DFT results

(11-25)[1-100] symmetric tilt grain boundary in hcp Hf by RPBE (remark: the same calculation in r2SCAN missed its lab check; a lower structure may exist; may depend on the cell's size) → grain boundary energy per unit area 0.839 J/m2
the gas-phase dissociative ionization e⁻ + SiMe(OMe)3 → SiMe(OMe)2 + OCH3⁺ (rearranged) + 2 e⁻ by r²SCAN-D4//ωB97X-D3(BJ) (remark: not checked against measurements) → thermochemical threshold E_th(0 K) 12.34 eV